Computed values

formula  space group  theory  formation energy [eV/atom]
O1 Se1 Ti1  P213  r2SCAN meta-GGA  -2.14